Computed values

WInBiBaO6 (P21/m) / DFT-r2SCAN / volume 15.7 Å³ per atom
Nb13Co11Ge12 (Pm) / DFT-r2SCAN (remark: the magnetic order is undecided) / largest atomic moment 0.83 μB / magnetisation 0.00 T / size of the spin polarisation at Fermi level 0.00 %